Simulation summary

formula	space group	theory	result
Na2TlAgCl6	R3	r2SCAN with spin–orbit coupling	valence spin splitting 19 meV; valence spin splitting coefficient α 0.26 eV Å; conduction spin splitting 0.00 meV
C6H14S2Te	P-1	r2SCAN with spin–orbit coupling	valence spin splitting 0.00 meV; valence spin splitting coefficient α 0.00 eV Å; conduction spin splitting 0.00 meV; conduction spin splitting coefficient α 0.00 eV Å